First-principles data

At the r2SCAN level, the point defect V_Nb[0] in CoNbAs in Pnma, #62 (24-atom cell) shows a mean outward relaxation of the nearest neighbours around the defect of -0.030 Å and a largest host-atom relaxation distance of 0.279 Å.
According to r2SCAN, the point defect V_Mg[0] (site 3 of 3) in ZnMg₆CaO₈ in P4/mmm, #123 (32-atom cell) has a mean outward relaxation of the nearest neighbours around the defect of 0.149 Å and a largest host-atom relaxation distance of 0.279 Å.
At the r2SCAN level, a neutral Ti vacancy (site 2 of 3) in ZrTi6VN4 in Amm2 (24-atom cell) shows a mean outward relaxation of the nearest neighbours around the defect of 0.032 Å and a largest host-atom relaxation distance of 0.135 Å.
According to r2SCAN, a neutral Al vacancy (next to 5 Al, 5 Co and 4 Ru) in RuCo3CuAl3 in P4mm (32-atom cell) has a mean outward relaxation of the nearest neighbours around the defect of -0.030 Å and a largest host-atom relaxation distance of 0.069 Å.
According to r2SCAN, the point defect V_Cd[0] (site 1 of 2) in ordered CdSn₀.₅Ge₀.₅As₂ in I4̄, #82 (32-atom cell) has a mean outward relaxation of the nearest neighbours around the defect of -0.296 Å and a largest host-atom relaxation distance of 0.313 Å.
At the r2SCAN level, the point defect Sc_Ba[0] in HfSc₂BaO₆ in Pmc2₁, #26 (40-atom cell) shows a mean outward relaxation of the nearest neighbours around the defect of -0.415 Å and a largest host-atom relaxation distance of 0.722 Å.
At the PBEsol level, the point defect Al_Sb[0] (6-fold site) in AlIn₅As₃Sb₃ in Amm2, #38 (24-atom cell) shows a mean outward relaxation of the nearest neighbours around the defect of -0.073 Å and a largest host-atom relaxation distance of 0.223 Å.
At the r2SCAN level, the point defect Zn_Ag[0] (11-fold site) in Sn₂ZnAg₆ in Immm, #71 (27-atom cell) shows a mean outward relaxation of the nearest neighbours around the defect of -0.017 Å and a largest host-atom relaxation distance of 0.053 Å.
At the r2SCAN level, the point defect V_W[0] in tetragonal WBaO₄ (24-atom cell) shows a mean outward relaxation of the nearest neighbours around the defect of -0.485 Å and a largest host-atom relaxation distance of 0.513 Å.
At the PBEsol level, the point defect V_Ge[0] (site 3 of 6) in ordered Sn₀.₂₅Ge₀.₇₅Se₀.₁₂₅Te₀.₈₇₅ in P1, #1 (32-atom cell) shows a mean outward relaxation of the nearest neighbours around the defect of -0.004 Å and a largest host-atom relaxation distance of 0.374 Å.
According to r2SCAN, the point defect V_Hf[0] (13-fold site) in Sn₂MnHf₆ in P6̄2m, #189 (27-atom cell) has a mean outward relaxation of the nearest neighbours around the defect of -0.028 Å and a largest host-atom relaxation distance of 0.172 Å.
At the r2SCAN level, the point defect V_Ga[0] (site 1 of 3) in ordered Ga₀.₅Al₀.₅As₀.₅Sb₀.₅ in Pmm2, #25 (24-atom cell) shows a mean outward relaxation of the nearest neighbours around the defect of -0.001 Å and a largest host-atom relaxation distance of 0.380 Å.
According to r2SCAN, the point defect V_Al[0] (8-fold site) in Al₂NiRu₂ in I4mm, #107 (25-atom cell) has a mean outward relaxation of the nearest neighbours around the defect of -0.141 Å and a largest host-atom relaxation distance of 0.217 Å.
According to r2SCAN, the point defect V_Si[0] (4-fold site) in Ni₂Zr₃Si₄ in C2/m, #12 (27-atom cell) has a mean outward relaxation of the nearest neighbours around the defect of -0.037 Å and a largest host-atom relaxation distance of 0.150 Å.
At the r2SCAN level, the point defect Ni_Cu[0] (next to 8 Al, 5 Cu and 1 Ni) in Al₆Cu₃Ni₂Pt in P4mm, #99 (48-atom cell) shows a mean outward relaxation of the nearest neighbours around the defect of -0.030 Å and a largest host-atom relaxation distance of 0.202 Å.
At the r2SCAN level, a neutral Ir vacancy in Sc5Ir3 in P63/mcm (32-atom cell) (remark: doubtful: the result may have an error that comes from the set-up or the analysis) shows a mean outward relaxation of the nearest neighbours around the defect of 0.067 Å.
According to PBEsol, the point defect Au_Zn[0] in ZnAu₄Ge in Fddd, #70 (36-atom cell) has a mean outward relaxation of the nearest neighbours around the defect of 0.097 Å and a largest host-atom relaxation distance of 0.312 Å.
At the r2SCAN level, a neutral Pt-on-Te antisite in Ti6PtTe2 in P-62m (27-atom cell) shows a mean outward relaxation of the nearest neighbours around the defect of -0.067 Å and a largest host-atom relaxation distance of 0.106 Å.
According to r2SCAN, a neutral Mg vacancy in MgPt2Ga in I4/mmm (32-atom cell) has a mean outward relaxation of the nearest neighbours around the defect of -0.057 Å and a largest host-atom relaxation distance of 0.143 Å.
At the r2SCAN level, the point defect Hf_Ir[0] (site 2 of 2) in Ir₂MnHf in Pmmm, #47 (32-atom cell) shows a mean outward relaxation of the nearest neighbours around the defect of 0.069 Å and a largest host-atom relaxation distance of 0.185 Å.
At the r2SCAN level, the point defect Mo_Si[0] (next to 10 Mo) in Mo₁₀Si₅P in C2, #5 (32-atom cell) shows a mean outward relaxation of the nearest neighbours around the defect of 0.038 Å and a largest host-atom relaxation distance of 0.128 Å.
According to r2SCAN, a neutral vanadium antisite on the ruthenium site in PdRuV₆ in Pm3̄, #200 (32-atom cell) has a mean outward relaxation of the nearest neighbours around the defect of -0.018 Å and a largest host-atom relaxation distance of 0.025 Å.
At the r2SCAN level, the point defect Sn_Sc[0] in SnCuCoSc in F4̄3m, #216 (32-atom cell) shows a mean outward relaxation of the nearest neighbours around the defect of -0.072 Å and a largest host-atom relaxation distance of 0.092 Å.
At the r2SCAN level, a neutral Ti-on-Nb antisite in K3TiNb2O9 in P-3m1 (30-atom cell) shows a mean outward relaxation of the nearest neighbours around the defect of -0.013 Å and a largest host-atom relaxation distance of 0.148 Å.
At the r2SCAN level, the point defect Hf_Ti[0] (next to 4 C and 2 N) in ordered Hf₀.₅Ti₁.₅CN in P4/mmm, #123 (32-atom cell) shows a mean outward relaxation of the nearest neighbours around the defect of 0.039 Å and a largest host-atom relaxation distance of 0.042 Å.
At the r2SCAN level, the point defect V_Sr[0] (site 1 of 2) in GaFe₂Sr₃O₉ in P3̄m1, #164 (45-atom cell) shows a mean outward relaxation of the nearest neighbours around the defect of 0.073 Å and a largest host-atom relaxation distance of 0.085 Å.
According to r2SCAN, the point defect V_In[0] (site 1 of 2) in AlGaInSb₃ in Pm, #6 (48-atom cell) has a mean outward relaxation of the nearest neighbours around the defect of -0.439 Å and a largest host-atom relaxation distance of 0.599 Å.
According to r2SCAN, the point defect V_Cd[0] (site 2 of 2) in Zn₄Cd₂SeTe₅ in P3m1, #156 (36-atom cell) has a mean outward relaxation of the nearest neighbours around the defect of -0.316 Å and a largest host-atom relaxation distance of 0.328 Å.
According to r2SCAN, the point defect V_Sr[0] in CrCuSrS₃ in P2₁/m, #11 (24-atom cell) has a mean outward relaxation of the nearest neighbours around the defect of 0.003 Å and a largest host-atom relaxation distance of 0.145 Å.
According to r2SCAN, a neutral Zn vacancy (site 3 of 3) in CdZn3STe3 in Pm (32-atom cell) has a mean outward relaxation of the nearest neighbours around the defect of -0.125 Å and a largest host-atom relaxation distance of 0.172 Å.
According to PBEsol, the point defect V_Ga[0] in GaMn₂W in Fm3̄m, #225 (32-atom cell) has a mean outward relaxation of the nearest neighbours around the defect of -0.101 Å and a largest host-atom relaxation distance of 0.101 Å.
At the r2SCAN level, the point defect V_Ge[0] (site 2 of 2) in Y₈Ge₅S in I4̄, #82 (28-atom cell) shows a mean outward relaxation of the nearest neighbours around the defect of 0.003 Å and a largest host-atom relaxation distance of 0.479 Å.